Calculations on Ti-site Ca (CaTi) in hexagonal titanium diboride (TiB₂) (P6/mmm, hexagonal) (chemical potentials bounded by the elemental phases or spontaneous vacancy formation, competing compounds not considered) with RPBE on r²SCAN geometries (remark: not checked against measurements; may not be converged with the cell's size) yield a solution energy (Ti-rich, Ca from bulk Ca) of 4.07 eV and a solution energy (B-rich, Ca from bulk Ca) of 0.96 eV.